First-principles data

Calculations on iodine-site fluorine (F$_{\mathrm{I}}$) in Ba$_{3}$S$_{4}$I$_{2}$ (C2/c) (equilibrated with the crystal's decomposition phases) with r2SCAN+rVV10 with HSE06 band edges (remark: further charges may be stable) yield a ΔH$_{f}$ (E$_{F}$ = E$_{VBM}$ + E$_{g}$/2) of 1.31 eV.
Calculations on arsenic-site oxygen (O$_{\mathrm{As}}$) in MgGa$_{2}$SnAs$_{4}$ (I$\bar{4}$2m) (in the growth limit that most favours this defect) with r2SCAN+rVV10 with HSE06 band edges yield a ΔH$_{f}$ (E$_{F}$ = E$_{VBM}$ + E$_{g}$/2) of 3.10 eV.
With r2SCAN with HSE06 band edges, we obtain for yttrium-site hafnium (Hf$_{\mathrm{Y}}$) in Y$_{2}$(CN$_{2}$)$_{3}$ (R$\bar{3}$c) (equilibrated with the crystal's decomposition phases) a ΔH$_{f}$ (E$_{F}$ = E$_{VBM}$ + E$_{g}$/2) of 1.22 eV.
With r2SCAN with HSE06 band edges, we obtain for a lanthanum monovacancy (V$_{\mathrm{La}}$) in La$_{3}$CuO$_{2}$S$_{3}$ (Pnma) (Wyckoff position 4c at (0.37, 0.25, 0.1), growth conditions giving the defect its lowest formation energy) (remark: further charges may be stable) a ΔH$_{f}$ (E$_{F}$ = E$_{VBM}$ + E$_{g}$/2) of 0.34 eV.